{"compound": "gas-phase ligand-exchange reaction WCl5 + AlH3 → WHCl4 + AlH2Cl", "method": "PBE0-D3(BJ)//ωB97X-D3(BJ)", "remark": "not checked against measurements; strong spin-orbit coupling is left out", "enthalpy of reaction at 298 K [kJ/mol]": -77.6}
{"compound": "gas-phase reaction ZnEt2 + HF → ZnEtF + C2H6", "method": "r2SCAN-D4//PBE0-D3(BJ)", "remark": "not checked against measurements", "reaction enthalpy at 298 K [kJ/mol]": -122.4}
{"compound": "gas-phase reaction Al(CH2CHCH2)(CH3)2 → Al(CH3) + CH3CH2CHCH2", "method": "PBE0-D3(BJ)", "remark": "not checked against measurements", "reaction enthalpy at 298 K [kJ/mol]": 170.2, "entropy change of the reaction at 298 K and 1 bar [J/(mol K)]": 135}
{"compound": "gas-phase reaction Ir(thd)(chd) + H2 → IrH(chd) + Hthd", "system": "chd: 1,3-cyclohexadiene, thd: 2,2,6,6-tetramethyl-3,5-heptanedionato", "method": "ωB97M(2)//PBE0-D3(BJ)", "remark": "not checked against measurements", "reaction enthalpy at 298 K [kJ/mol]": 174.5}
{"compound": "the gas-phase reaction MoOBr2 → MoOBr + Br", "method": "rev-vdW-DF2//PBE0-D3(BJ)", "remark": "not checked against measurements", "reaction enthalpy at 298 K [kJ/mol]": 381.8}
{"compound": "gas-phase reaction AlEt2Cl + NH3 → AlEt2(NH2) + HCl", "method": "ωB97M(2)//PBE0-D3(BJ)", "remark": "not checked against measurements", "reaction enthalpy at 298 K [kJ/mol]": 72.9}
{"compound": "gas-phase reaction SbMe3 + NH3 → SbMe2(NH2) + CH4", "method": "ωB97M(2)//PBE0-D3(BJ)", "remark": "not checked against measurements", "reaction enthalpy at 298 K [kJ/mol]": -17.5}
{"compound": "gas-phase reaction ZnI2 + H2S → ZnI(SH) + HI", "method": "CCSD(T)//PBE0-D3(BJ)", "remark": "not checked against measurements", "reaction enthalpy at 298 K [kJ/mol]": 53.7}
{"compound": "gas-phase reaction Al(CH3CH(CH2)CH3)2(Me-amd) → Al(CH3CH(CH2)CH3)(Me-amd)(CH2) + CH3CHCH3", "system": "Me-amd: N,N'-dimethylacetamidinate", "method": "RPBE//PBE0-D3(BJ)", "remark": "not checked against measurements", "reaction enthalpy at 298 K [kJ/mol]": 271.3}
{"compound": "gas-phase reaction VH4 + H2O → VH3(OH) + H2", "method": "ωB97M(2)//PBE0-D3(BJ)", "remark": "not checked against measurements", "reaction enthalpy at 298 K [kJ/mol]": -188.0}
{"compound": "the gas-phase reaction SiH2I2 → SiI2 + H2", "method": "rev-vdW-DF2//PBE0-D3(BJ)", "remark": "not checked against measurements", "reaction enthalpy at 298 K [kJ/mol]": 108.6}
{"compound": "protolytic elimination of HCl from TaCl5 + N2H4 to form Ta(NH2NH)Cl4 in the gas phase", "method": "PBE0-D3(BJ)//ωB97X-D3(BJ)", "remark": "the same calculation in ωB97M-V missed its lab check on transition metals' reaction enthalpies", "enthalpy of reaction at 298 K [kJ/mol]": -23.0}
{"compound": "gas-phase ligand-exchange reaction AlCl3 + AlI3 → AlCl2I + AlClI2", "method": "PW6B95-D3(BJ)//ωB97X-D3(BJ)", "remark": "not checked against measurements", "enthalpy of reaction at 298 K [kJ/mol]": 2.6}
{"compound": "gas-phase ligand-exchange reaction PtCl2(CO)2 + Si2H6 → PtHCl(CO)2 + SiH3SiH2Cl", "method": "CCSD(T)//ωB97X-D3(BJ)", "remark": "not checked against measurements", "enthalpy of reaction at 298 K [kJ/mol]": -62.2}
{"compound": "the gas-phase reaction PH2Me → PH + CH4", "method": "PBE0-D3(BJ)", "remark": "not checked against measurements", "reaction enthalpy at 298 K [kJ/mol]": 184.5, "ΔrS(298 K, 1 bar) [J/(mol K)]": 124}
{"compound": "gas-phase ligand-exchange reaction VOCl3 + Al(CH3)3 → VO(CH3)Cl2 + Al(CH3)2Cl", "method": "PW6B95-D3(BJ)//ωB97X-D3(BJ)", "remark": "not checked against measurements", "enthalpy of reaction at 298 K [kJ/mol]": -52.2}
{"compound": "the gas-phase oxidative addition Ir(C2H4)(acac) + SiH4 → IrH(C2H4)(SiH3)(acac)", "system": "acac: acetylacetonate", "method": "PW6B95-D3(BJ)//ωB97X-D3(BJ)", "remark": "the same calculation in ωB97M-V missed its lab check on transition metals' reaction enthalpies", "enthalpy of reaction at 298 K [kJ/mol]": -226.0}
{"compound": "gas-phase abstraction Cu(iPr-amd) + H → Cu(CH3CH(CH3)NC(CH3)NC(CH3)CH3) + H2", "system": "iPr-amd: N,N'-diisopropylacetamidinate", "method": "ωB97M-V//ωB97X-D3(BJ)", "remark": "this method missed its lab check on transition metals' reaction enthalpies", "enthalpy of reaction at 298 K [kJ/mol]": -88.1, "reaction Gibbs free energy (T = 100 °C, p = 1 bar) [kJ/mol]": -93.3, "reaction Gibbs free energy (T = 200 °C, p = 1 bar) [kJ/mol]": -95.5, "reaction Gibbs free energy (T = 300 °C, p = 1 bar) [kJ/mol]": -97.8, "reaction Gibbs free energy (T = 400 °C, p = 1 bar) [kJ/mol]": -100.2}
{"compound": "the gas-phase abstraction ScCl3 + SiH3 → ScCl2 + SiH3Cl", "method": "PW6B95-D3(BJ)//ωB97X-D3(BJ)", "remark": "the same calculation in ωB97M-V missed its lab check on transition metals' reaction enthalpies", "enthalpy of reaction at 298 K [kJ/mol]": 41.6}
{"compound": "the gas-phase reaction Mo(EtCp)(CO)2(NO) + NH3 → Mo(NH2)(CO)2(NO) + EtCpH", "method": "ωB97M-V//PBE0-D3(BJ)", "remark": "not checked against measurements", "reaction enthalpy at 298 K [kJ/mol]": 214.6, "Gibbs free energy of reaction at 298 K and 1 bar [kJ/mol]": 198, "Gibbs free energy of reaction at 500 K and 1 bar [kJ/mol]": 185, "Gibbs free energy of reaction at 700 K and 1 bar [kJ/mol]": 172}
{"compound": "the gas-phase ligand exchange Ru(C2H5)Cp(CO)2 + AlCl3 → Ru(C2H5)Cl(CO)2 + AlCpCl2", "method": "r2SCAN-D4//ωB97X-D3(BJ)", "remark": "not checked against measurements", "enthalpy of reaction at 298 K [kJ/mol]": 140.3}
{"compound": "the gas-phase reaction CH3CH2NHCH3 → CH3NH2 + C2H4", "method": "ωB97M(2)//PBE0-D3(BJ)", "remark": "not checked against measurements", "reaction enthalpy at 298 K [kJ/mol]": 82.1}
{"compound": "gas-phase reaction between ZrCl4 and SiH2 yielding the insertion product Zr(SiH2Cl)Cl3", "method": "ωB97M-V//ωB97X-D3(BJ)", "remark": "this method missed its lab check on transition metals' reaction enthalpies; the bond is only partly broken in the product", "enthalpy of reaction at 298 K [kJ/mol]": -126.0, "reaction Gibbs free energy (T = 100 °C, p = 1 bar) [kJ/mol]": -72.9, "reaction Gibbs free energy (T = 200 °C, p = 1 bar) [kJ/mol]": -58.2, "reaction Gibbs free energy (T = 300 °C, p = 1 bar) [kJ/mol]": -43.7, "reaction Gibbs free energy (T = 400 °C, p = 1 bar) [kJ/mol]": -29.3}
{"compound": "gas-phase reaction Al(CH3)2Cl → Al(CH2)Cl + CH4", "method": "CCSD(T)//PBE0-D3(BJ)", "remark": "not checked against measurements", "reaction enthalpy at 298 K [kJ/mol]": 280.2}